Calculated properties

SevenNet-0 (machine-learned potential) gives AlCuRh (space group F4̄3m, #216) a stiffness matrix element C11 of 143.4 GPa, a stiffness matrix element C12 of 150.5 GPa and a stiffness matrix element C44 of -11.71 GPa.
rev-vdW-DF2 gives BN (space group P6̄m2, #187) ((0001)-plane biaxial strain: -3%) a stiffness matrix element C11 of 1069 GPa, a stiffness matrix element C12 of 329.9 GPa, a stiffness matrix element C13 of 17.38 GPa, a stiffness matrix element C33 of 37.22 GPa and a stiffness matrix element C44 of -13.12 GPa.
r²SCAN gives RhTaW₂ (space group P4/mmm, #123) (remark: doubtful: the cell is unstable against strain in DFT) a stiffness matrix element C11 of 276.0 GPa, a stiffness matrix element C12 of 382.1 GPa, a stiffness matrix element C13 of 205.9 GPa, a stiffness matrix element C33 of 342.2 GPa and a stiffness matrix element C44 of 92.89 GPa.
EAM (force field) gives Al₅CuTaW (space group P4/mmm, #123) a stiffness matrix element C11 of 125.6 GPa, a stiffness matrix element C12 of 148.9 GPa, a stiffness matrix element C13 of 102.8 GPa, a stiffness matrix element C33 of 133.7 GPa and a stiffness matrix element C44 of 44.24 GPa.
PET-OMAD-S (machine-learned potential) gives PdAuSiSb (space group P3m1) (remark: doubtful: the cell is unstable against strain in DFT) a stiffness matrix element C11 of 143.4 GPa, a stiffness matrix element C12 of 101.9 GPa, a stiffness matrix element C13 of 104.9 GPa, a stiffness matrix element C33 of 161.5 GPa and a stiffness matrix element C44 of -18.16 GPa.